Calculated properties

* I41/amd TiO2(112) on I4mm BaSrTi2O6(110) [perovskite (100)]: r2SCAN+rVV10 with HSE06 band edges E_v(TiO2) - E_v(BaSrTi2O6) -0.29 eV, E_c(TiO2) - E_c(BaSrTi2O6) 0.00 eV
* interface of Pt(110) on β-Ga2O3(100): DFT (r2SCAN) (remark: an idealized interface; this method failed its lab check on Si and Ge) electron injection barrier at the contact 0.70 eV, p-type SBH 2.32 eV